MoRh₂Zn (space group P4/mmm), (110) slab, 7.9 Å thick film / HSE06 (remark: doubtful: it includes the strain energy of another functional's geometry) / γ_surf 2.34 J/m^2
MoSn₃S₄Te₄ (space group Cm) / MVS / mean density of states in a window of roughly ±0.4 eV centred on E_F 0.443 states/eV per atom
Hf₄NiSn (space group P4/mcc), (101) slab, 4.2 Å thick film / HSE06 (remark: doubtful: it includes the strain energy of another functional's geometry) / γ_surf 1.67 J/m^2
SrZnGa (space group Imm2) / PBEsol / bulk elastic modulus 46 GPa
La₂TeH₄ (space group R3̄m), point defect P_Te, x_P = 25% / mBJ / total magnetic moment per cell 1 Bohr magnetons / maximum spin magnetic moment on a single atom 0.363 Bohr magnetons
TaOCl₂Br (space group C2/m), point defect Se_Cl (2-fold site), on 1 of 12 sublattice sites / MACE-MPA-0+D3(BJ) (machine-learned potential) / substitution energy 1.62 eV
B1 CdS, point defect W_Cd, on 1 of 16 sublattice sites / r2SCAN50 (remark: doubtful: the moment doesn't fit the electron count, so bands are partly filled on this k-mesh) / calculated maximum bandgap in the neighbourhood of the Fermi energy 2.136 eV / calculated gap between the highest occupied and lowest unoccupied levels 0.000 eV / total magnetic moment per cell 3 Bohr magnetons / maximum spin magnetic moment on a single atom 2.203 Bohr magnetons [experiment: undoped CdS (phase not stated): band gap = 2.4 eV (direct, bulk)]
YPdZn (space group P31m), Hf substituting for Y, 1 in 9 / PBEsol / mean density of states in a window of roughly ±0.4 eV centred on E_F 0.659 states/eV per atom
MgY₂F₈ (space group C2/m), (001) slab, 4.3 Å thick film / WC / ionization potential (IP) 9.23 eV
BaAgBi (space group P4/nmm), (100) slab, 12.4 Å thick film / LDA / work function 3.02 eV
YNiGa (space group Pnma), (010) slab, 6.4 Å thick film / HSE06 / work function 3.89 eV
HfSbSe4 (space group C2/m), sheet, 2 layers / HSE06+D3(BJ) (remark: doubtful) / work function 5.77 eV
Ta₂Si (space group Pnma), point defect Ru_Ta (10-fold site), on 1 of 16 sublattice sites / HSE06 / substitution energy 0.64 eV
LaCoPoO6 (space group P312), (11-20) surface, 5.2 Å film / PBEsol / γ_surf 0.65 J/m^2
SrLaAg2Ge2 (space group P-3m1), neutral Ag vacancy, 24-atom cell, from the pure elements / r2SCAN / E_form 1.06 eV
YNi₂Cu (space group R3̄m) / r2SCAN / mean density of states in a window of roughly ±0.2 eV centred on E_F 0.505 states/eV per atom / mean Fermi speed 4.754 10⁵ m/s
Sc₂Zn₂Sn, (100) film, film thickness ~10 Å, plane indexed on the ordered lattice, Y replacing the outermost Sc atoms / HSE06 / mean density of states in a window of roughly ±0.2 eV centred on E_F 0.489 states/eV per atom
CaIrGaAl (space group C2/m), (001) surface, 21.3 Å film / PBEsol / work function 3.98 eV
Ca2PbSnO6 (space group P21/c) / SCAN+rVV10 (remark: doubtful) / harmonic mean of the directional hole effective masses 2.047 m_0
BaO₈Cl₂ (space group Fddd), point defect Hᵢ⁰, 44-atom host supercell / DD-RSH-CAM (remark: doubtful) / calculated maximum bandgap in the neighbourhood of the Fermi energy 6.169 eV
FeCoPd2Ni5 (space group Cm) / r2SCAN / cell volume per atom 11.8 A^3/atom
rock-salt ZnO, point defect N_O, x_N = 6.25% / mBJ / calculated maximum bandgap in the neighbourhood of the Fermi energy 2.525 eV / calculated gap between the highest occupied and lowest unoccupied levels 0.000 eV [experiment: undoped ZnO (hexagonal): band gap = 3.2 eV (300 K, direct)]
Ta₄Ir (space group I4/m), (110) slab, 10.1 Å thick film / r2SCAN / average nearest-neighbor distance ⟨d_NN⟩ 2.734 Å / slab thickness d between the centres of the outermost atoms 8.692 Å / shortest interatomic distance d_min 2.619 Å
WCo₃, (100) film, ~8 Å thick ({0001} of the parent hexagonal lattice), outermost Co replaced by Ir / LDA (remark: doubtful) / work function 5.24 eV
SrO₂ (space group Cmcm), point defect Ce_Sr, on 1 of 12 sublattice sites / PBEsol (remark: doubtful) / total magnetic moment per cell 2 Bohr magnetons / maximum spin magnetic moment on a single atom 0.566 Bohr magnetons
SrCa₃Au₄ (space group P4/mmm), point defect Hᵢ⁰, 32-site supercell, all Δμ = 0 relative to the elemental phases / vdW-DF2 (remark: doubtful: it includes the strain energy of another functional's geometry) / E_form 0.15 eV
H₂Cd₂O₃ (space group P3̄m1), sheet, 2 monolayers / r2SCAN+D3(BJ) / energy of cleavage 0.51 J/m^2
GaAl₄P₂As₃ (space group I4̄m2), (100) slab, 4.0 Å thick film / r2SCAN / ionization potential (IP) 5.89 eV
Ga2Al3SbP4 (space group Cm) / MACE-MPA-0 (machine-learned potential) / cell volume per atom 22.3 A^3/atom
Ta2NbIn2Se6 (space group R32), (10-11) surface, 10.1 Å film / r2SCAN / work function 4.27 eV
RbPtO6I (space group P312) / HSE06 / calculated energy gap 3.96 eV
La₂Ir₃PdAl₄ (space group P4̄m2), point defect Alᵢ⁰, 40-site supercell, all Δμ = 0 relative to the elemental phases / LDA (remark: doubtful: it includes the strain energy of another functional's geometry) / E_form 1.65 eV